DFT results

[DFT (PBEsol)] Ag1 Lu2 Pd1 (P4/mmm): density of states within about 0.2 eV of the Fermi level = 0.656 states/eV per atom, mean Fermi velocity = 5.830 10⁵ m/s, shear modulus (Hill average) = 33.97 GPa, Young's modulus (Hill average) = 91.17 GPa, elastic constant C11 = 130.9 GPa, elastic constant C12 = 80.26 GPa
[DFT (PBEsol)] Li5Ag (P-62m): density of states within about 0.2 eV of the Fermi level = 0.407 states/eV per atom, shear modulus (Hill average) = 9.08 GPa, Young's modulus (Hill average) = 23.97 GPa, elastic constant C11 = 32.92 GPa, elastic constant C12 = 20.56 GPa, elastic constant C13 = 10.96 GPa
[vdW-DF] La2CoSn (R3m): density of states within about 0.2 eV of the Fermi level = 1.058 states/eV per atom, mean Fermi velocity = 1.898 10⁵ m/s
[HSE06 hybrid DFT] Cu3Au-type TiPt3, at 12 GPa: density of states within about 0.2 eV of the Fermi level = 0.207 states/eV per atom, mean Fermi velocity = 3.817 10⁵ m/s
[vdW-DF-cx] Cu1 O4 Sr2 Zn1 (P4/mmm), on the lattice of Ba2CuZnO4: density of states within about 0.2 eV of the Fermi level = 0.091 states/eV per atom
[HISS] Sn2 Ta1 V1 (I4mm): density of states within about 0.2 eV of the Fermi level = 0.386 states/eV per atom, mean Fermi velocity = 3.162 10⁵ m/s
[HSE06 hybrid DFT] Ca1 La2 O1 Sn1 (P4/mmm): density of states within about 0.2 eV of the Fermi level = 0.670 states/eV per atom
[SG4] B1 Rh2 (Pnnm): density of states within about 0.2 eV of the Fermi level = 0.866 states/eV per atom
[HSE06 hybrid DFT] Ni1 P1 Se1 (P3m1): density of states within about 0.2 eV of the Fermi level = 0.293 states/eV per atom, mean Fermi velocity = 8.283 10⁵ m/s
[optB86b-vdW] Ni1 Pt1 V1 (P-6m2): density of states within about 0.2 eV of the Fermi level = 0.723 states/eV per atom, mean Fermi velocity = 4.184 10⁵ m/s
[r2SCAN meta-GGA] Ni1 Ru2 W1 (P4/mmm): density of states within about 0.2 eV of the Fermi level = 0.523 states/eV per atom, mean Fermi velocity = 5.034 10⁵ m/s
[DFT (PBEsol)] Au1 Sc2 Si2 Zn1 (P-6m2), on the lattice of La2AuZnSi2: density of states within about 0.2 eV of the Fermi level = 0.720 states/eV per atom
[SCAN] In1 N1 Zr2 (R-3m): density of states within about 0.2 eV of the Fermi level = 0.435 states/eV per atom, mean Fermi velocity = 4.138 10⁵ m/s
[BEEF-vdW] Nb1 S4 W1 (C2/m): density of states within about 0.2 eV of the Fermi level = 0.527 states/eV per atom
[HSE06 hybrid DFT] Cu3 Ir1 (Pmm2): density of states within about 0.2 eV of the Fermi level = 0.487 states/eV per atom
[r2SCAN meta-GGA] Ag1 Au4 Sr1 (F-43m) (remark: doubtful): density of states within about 0.2 eV of the Fermi level = 0.400 states/eV per atom
[MS1] Rh4 Ta3 V1 (I4/mmm): density of states within about 0.2 eV of the Fermi level = 0.830 states/eV per atom
[HSE06 hybrid DFT] CoAuSn4 (P4/mmm): density of states within about 0.2 eV of the Fermi level = 0.430 states/eV per atom
[HSE06 hybrid DFT] Cu1 La1 Sn1 (F-43m): density of states within about 0.2 eV of the Fermi level = 0.084 states/eV per atom
[rev-vdW-DF2] Ru2ZrN (Cmmm): density of states within about 0.2 eV of the Fermi level = 0.662 states/eV per atom
[TM] In2 Sc1 Y2 (Immm): density of states within about 0.2 eV of the Fermi level = 1.099 states/eV per atom
[WC+SOC] Ag3 In2 Zn1 (P4/mmm), on the lattice of Mg3ZnIn2: density of states within about 0.2 eV of the Fermi level = 0.343 states/eV per atom
[HSE06 hybrid DFT] Au1 Ni1 Pb2 (P-3m1): density of states within about 0.2 eV of the Fermi level = 0.463 states/eV per atom, mean Fermi velocity = 8.624 10⁵ m/s, shear modulus (Hill average) = 25.47 GPa, Young's modulus (Hill average) = 68.67 GPa, elastic constant C11 = 100.7 GPa, elastic constant C12 = 50.18 GPa
[r2SCAN+SOC] Ta3Mo3Ge2Si (P-62m): density of states within about 0.2 eV of the Fermi level = 0.316 states/eV per atom